A sheet of AlSb was studied in LDA, where its lowest zone-center optical phonon frequency (negative if imaginary) equals 54.78 cm^-1.

Within TPSS, orthorhombic C2Ge2HfZr3 (Cmm2) (remark: doubtful: it includes the strain energy of another functional's geometry) is found to have an E_form of -0.15 eV/atom.

monoclinic Cr2CuS2Te2 (Cm) (-2.25% biaxial strain in the (100) plane) was studied in r²SCAN, where its DOS within ~0.4 eV of EF equals 0.267 states/eV per atom, its spin polarization near EF equals 40.17 % and its highest spin moment of any atom equals 3.020 μ_B.

rhombohedral Li2NbO6Ta (R3) was studied in HSE06, where its theoretical VBM–CBM gap equals 4.92 eV.

CaF2 (Fm-3m) (+1% biaxial strain in the (111) plane) was studied in LDA, where its lattice parameter a equals 5.345 Å, its density equals 3.398 g cm⁻³, its mean nearest-neighbor separation equals 2.294 Å, its d_min(Ca–first shell) equals 2.294 Å, its longest Ca–neighbour distance in the first coordination sphere equals 2.321 Å and its perpendicular strain ε⊥ along the (111) normal equals -0.957 %. As measured, unstrained CaF2 (CaF2 type, Fm-3m) has a density of 3.18 g/cm³. As measured, unstrained CaF2 (Fm-3m) has a = 5.45 Å.

Within HSEsol, a two-dimensional (2D) nanosheet of Cd2ClP is found to have a theoretical Eg (direct) of 0.699 eV.

trigonal MgO2Zn (P3m1) (P3m1 order with 17% unlike pairs) was studied in LAK (remark: doubtful: it includes the strain energy of another functional's geometry), where its ΔE relative to the P3m1 ordered structure (33% unlike pairs) equals 1.380 meV per atom.

A sheet of TiSeTe (+2% uniaxial strain along a shortest lattice vector) was studied in rSCAN, where its DOS within ~0.2 eV of EF equals 0.341 states/eV per atom.

rhombohedral Al3InO8Zn2 (R-3m) (at 8 GPa) was studied in PBE, where its electron effective mass equals 0.30 m_e.

Within r²SCAN, tetragonal O5TaV (I4mm) (at 4 GPa) is found to have a lattice parameter a of 5.083 Å, a length of lattice vector c of 8.970 Å, a density of 4.469 g cm⁻³ and a mean nearest-neighbor separation of 1.784 Å.

hexagonal HfZr (P-6m2) (+1.5% biaxial strain in the (0001) plane) was studied in PBEsol, where its volume per atom equals 22.5 Å³ per atom.

Within AM05, monoclinic As5Hf5O2 (C2/m) is found to have a DOS within ~0.4 eV of EF of 0.419 states/eV per atom.

Na3SbO4 (P-43n) (+2% biaxial strain in the (111) plane, other dimensions held) was studied in PBEsol, where its electron effective mass equals 0.40 m_e.

trigonal HfPtS2Se2 (P3m1) was studied in r2SCAN+D3(BJ), where its E_form equals -1.09 eV/atom.

Within HSE06@PBE, a two-dimensional (2D) nanosheet of WTe2 (tungsten ditelluride) (+1.5% uniaxial strain along a shortest lattice vector) is found to have a theoretical VBM–CBM gap of 1.56 eV.

Within PBE, TaVCN (R3m) is found to have a volume per atom of 10.0 Å³ per atom.

Within LDA, orthorhombic MoS9W2 (Cmmm) is found to have a DOS within ~0.4 eV of EF of 0.626 states/eV per atom.

Within revPBE, tetragonal K2NbO6Sb (P4/mmm) (at 10 GPa) is found to have a volume per atom of 12.7 Å³ per atom.

Within HSE06, InGa2Al2P5 (Imm2) (-3.6% biaxial strain in the (010) plane, other dimensions held) is found to have a theoretical Eg (direct) of 1.783 eV.

Within r²SCAN, tetragonal CMg2Na2S (P4mm) (+1.5% biaxial strain in the (001) plane) is found to have a harmonic mean of the directional hole effective masses of 0.910 m_e.

Nb4AsP3 (C2) (-1% uniaxial strain along [010]) was studied in PBE, where its lattice parameter a equals 4.789 Å, its b equals 11.38 Å, its length of lattice vector c equals 4.789 Å, its density equals 6.864 g cm⁻³, its mean nearest-neighbor separation equals 2.543 Å and its d_min(Nb–first shell) equals 2.524 Å.

Within r²SCAN, naquite (iron monosilicide) (-3% uniaxial strain along [001]) is found to have an E_strain of 12.45 meV per atom and a uniaxial stress (tension positive) of -12.69 GPa.

Within SevenNet-l3i5 (machine-learned potential), trigonal CK2Pb2S (P3m1) is found to have a lowest zone-center optical phonon frequency (negative if imaginary) of 22.95 cm^-1.

Within PBEsol, orthorhombic CoFe2Mn (Cmmm) (+4.5% biaxial strain in the (100) plane) is found to have a total magnetic moment per atom of 1.90 μ_B/atom.